* MgGeO$_2$ in C2/m, at 20 GPa: HSE06@PBE computed band gap 3.39 eV
* ordered Sn$_{0.5}$Ge$_{0.5}$Pb$_3$ in P$\bar{4}$2m, at 6 GPa: GGA-PBEsol cell parameter a 6.395 Å, c-axis length 6.502 Å, density 8.958 g/cm3, mean distance to the closest neighbouring atom 2.722 Å, mean distance d$_{avg}$ of the 4 nearest atoms from the Pb site 2.806 Å
* Ni$_2$PtFe in P2/m, +2.25% biaxial strain in the (010) plane: WC density of electronic states g(E) within roughly 0.4 eV on either side of the Fermi level 0.944 states/eV per atom, spin polarization near the Fermi level -48.88 %, max. atomic spin moment m$_s$ 2.983 μB
* CrAuS₂ in #164, fixed AuCrSe₂ cell: r²SCAN net magnetization 0.75 μB/atom
* CrTaN$_2$ in P4/mmm, +1.5% biaxial strain in the (001) plane: SevenNet-l3i5 (machine-learned potential) energy relative to the unstrained structure 6.239 meV per atom, avg. in-plane stress (+ = tension) 6.407 GPa
* Pt$_3$NiSi$_4$ in I4mm: GGA-PBE density of electronic states g(E) within roughly 0.2 eV on either side of the Fermi level 0.179 states/eV per atom
* Sc2Ge2Te5 in P-3m1, +3% uniaxial strain along [1-100]: rev-vdW-DF2 energy relative to the unstrained structure 5.024 meV per atom, uniaxial stress σ (positive in tension) 1.904 GPa
* aluminium tantalate in I$\bar{4}$m2: r²SCAN direction-averaged hole mass m$_h$ (harmonic mean) 2.687 m_e
* Tl$_2$Cs$_2$Br$_3$Cl$_3$ in Fmm2: r²SCAN+D4 electron band mass 0.28 m_e
* ZnCd$_2$S$_3$ in Imm2, at 6 GPa: Stillinger-Weber (force field) average volume per atom 21.4 Å³ per atom
* PtSnS$_2$Se$_2$, two-dimensional (2D) nanosheet, +0.5% uniaxial strain in its plane, at right angles to a shortest lattice vector: GGA-PBEsol (remark: doubtful) valence band maximum below the vacuum level 5.41 eV
* AlInSb2 in P-4m2, +1.5% uniaxial strain along [001]: LDA energy relative to the unstrained structure 1.001 meV per atom, uniaxial stress σ (positive in tension) 0.710 GPa
* FeCa$_2$SbO$_6$ in P2$_1$/m, at 1.5 GPa: SevenNet-l3i5 (machine-learned potential) (remark: not the ground state) average volume per atom 12.0 Å³ per atom
* SnInPt in P$\bar{4}$m2: GGA-PBEsol computed band gap 0.00 eV
* hexagonal-diamond germanium in P6$_3$/mmc, -2.4% biaxial strain in the (10-10) plane, other dimensions held: LDA energy relative to the unstrained structure 14.89 meV per atom, avg. in-plane stress (+ = tension) -4.650 GPa
* NaYF4 in R-3m, +1.5% uniaxial strain along [0001]: GGA-PBE energy relative to the unstrained structure 0.365 meV per atom, uniaxial stress σ (positive in tension) 0.814 GPa